Calculated properties

crystal & symmetry & theory & result \\
\hline
YAu4Al8Si & I4/mmm & r²SCAN & electrons per atom (filled shells, Si 3p) 3.2; band centre from the Fermi level (filled shells, Si 3p) -3.77 eV \\
C5H4ClIN4O & P21/c & r2SCAN+rVV10 & electrons per atom (filled shells, C 2p) 2.3; band centre from the valence band top (filled shells, C 2p) -5.89 eV; electrons per atom (filled shells, H 1s) 0.5; band centre from the valence band top (filled shells, H 1s) -7.40 eV; electrons per atom (filled shells, O 2p) 5.0; band centre from the valence band top (filled shells, O 2p) -4.15 eV \\
Ba2Zn3GaGe4 & P-4m2 & r²SCAN & electrons per atom (filled shells, Ba 5p) 6.0; band centre from the Fermi level (filled shells, Ba 5p) -13.74 eV; electrons per atom (filled shells, Zn 3d) 10; band centre from the Fermi level (filled shells, Zn 3d) -7.60 eV; electrons per atom (filled shells, Ga 4s) 1.3; band centre from the Fermi level (filled shells, Ga 4s) -6.66 eV \\
dibarium germanate & P21/c & r²SCAN & electrons per atom (filled shells, O 2p) 5.2; band centre from the valence band top (filled shells, O 2p) -1.36 eV \\
Cs2Mn3InF12 & R-3m & r2SCAN+U & electrons per atom (filled shells, In 5p) 0.5; band centre from the Fermi level (filled shells, In 5p) -5.86 eV; electrons per atom (filled shells, F 2p) 5.7; band centre from the Fermi level (filled shells, F 2p) -4.94 eV \\
Cs2LaU3O12 & R-3m & r²SCAN & electrons per atom (filled shells, U 6d) 1.7; band centre from the Fermi level (filled shells, U 6d) -3.08 eV; electrons per atom (filled shells, U 5f) 2.5; band centre from the Fermi level (filled shells, U 5f) -1.78 eV; electrons per atom (filled shells, O 2p) 4.5; band centre from the Fermi level (filled shells, O 2p) -1.98 eV \\
InGa2N3 & Cc & r²SCAN & electrons per atom (filled shells, In 5s) 0.8; band centre from the valence band top (filled shells, In 5s) -5.65 eV; electrons per atom (filled shells, In 5p) 1.0; band centre from the valence band top (filled shells, In 5p) -2.97 eV; electrons per atom (filled shells, Ga 4s) 0.8; band centre from the valence band top (filled shells, Ga 4s) -7.26 eV \\
Sc5Mg2Fe2 & Cmce & r²SCAN & electrons per atom (filled shells, Sc 3d) 1.9; band centre from the Fermi level (filled shells, Sc 3d) -1.31 eV; electrons per atom (filled shells, Fe 3d) 6.9; band centre from the Fermi level (filled shells, Fe 3d) -2.28 eV \\
Mg6ZnIn & P-6m2 & r²SCAN & electrons per atom (filled shells, Zn 3d) 10; band centre from the Fermi level (filled shells, Zn 3d) -7.42 eV; electrons per atom (filled shells, In 5s) 1.7; band centre from the Fermi level (filled shells, In 5s) -5.97 eV; electrons per atom (filled shells, In 5p) 3.8; band centre from the Fermi level (filled shells, In 5p) -2.88 eV \\
Mg2CuGa & P21/m & r²SCAN & electrons per atom (filled shells, Cu 3d) 9.8; band centre from the Fermi level (filled shells, Cu 3d) -3.49 eV; electrons per atom (filled shells, Ga 4s) 1.6; band centre from the Fermi level (filled shells, Ga 4s) -6.55 eV; electrons per atom (filled shells, Ga 4p) 3.4; band centre from the Fermi level (filled shells, Ga 4p) -2.85 eV \\
Y3PdPt2Sn3 & P-62m & r²SCAN & electrons per atom (filled shells, Sn 5s) 1.3; band centre from the Fermi level (filled shells, Sn 5s) -7.95 eV; electrons per atom (filled shells, Sn 5p) 2.9; band centre from the Fermi level (filled shells, Sn 5p) -3.09 eV \\
Ca4AsS2Br & I4/mmm & r2SCAN+rVV10 & electrons per atom (filled shells, As 4s) 1.7; band centre from the valence band top (filled shells, As 4s) -8.97 eV; electrons per atom (filled shells, As 4p) 5.1; band centre from the valence band top (filled shells, As 4p) -0.66 eV; electrons per atom (filled shells, S 3p) 5.4; band centre from the valence band top (filled shells, S 3p) -2.37 eV \\
eta-trimanganese dinitride & - & r²SCAN & electrons per atom (filled shells, Mn 3d) 5.4; band centre from the Fermi level (filled shells, Mn 3d) -3.51 eV; electrons per atom (filled shells, N 2p) 4.4; band centre from the Fermi level (filled shells, N 2p) -5.34 eV \\
La3ScSn2 & Immm & r²SCAN & electrons per atom (filled shells, La 5d) 2.2; band centre from the Fermi level (filled shells, La 5d) -1.44 eV; electrons per atom (filled shells, La 4f) 0.1; band centre from the Fermi level (filled shells, La 4f) -1.05 eV; electrons per atom (filled shells, Sc 3d) 1.6; band centre from the Fermi level (filled shells, Sc 3d) -1.09 eV \\
Cu2Ga2Te3S & C2 & r2SCAN+rVV10 & electrons per atom (filled shells, Cu 3d) 9.8; band centre from the valence band top (filled shells, Cu 3d) -2.30 eV; electrons per atom (filled shells, Ga 4s) 1.1; band centre from the valence band top (filled shells, Ga 4s) -7.65 eV; electrons per atom (filled shells, Ga 4p) 1.8; electrons per atom (filled shells, Te 5s) 1.7 \\
La2IrSi & P21/m & r²SCAN & electrons per atom (filled shells, La 5d) 2.2; band centre from the Fermi level (filled shells, La 5d) -2.11 eV; electrons per atom (filled shells, La 4f) 0.2; band centre from the Fermi level (filled shells, La 4f) -1.75 eV; electrons per atom (filled shells, Ir 5d) 8.0; band centre from the Fermi level (filled shells, Ir 5d) -2.75 eV \\